First-principles data

We ran DFT-PBEsol on trigonal In2CuCoNi2 [P3m1, No. 156] (-3% isotropic strain within the (0001) plane) and found that its average volume per atom is 12.9 Å³ per atom. When cubic AlCoRuZr [F-43m, No. 216] is calculated with AM05, the mean density of states in a window of roughly ±0.2 eV centred on E_F is 0.165 states/eV per atom and the average Fermi velocity is 3.465 10⁵ m/s.